When the Li_Ca defect in Ca6SnO8 (space group #225) is calculated with r²SCAN with HSE06 band edges, the acceptor ionization energy (0/-1) is 1.09 eV and the (0/-1) acceptor level below the conduction band is 3.81 eV.

When N on O's site in Lu2WO6 (space group P212121) (site 4a at 0.18 0.64 0.82) is calculated with HSE06 (remark: further charges may be stable), the acceptor ionization energy (0/-1) is 2.13 eV and the (0/-1) acceptor level below the conduction band is 2.83 eV.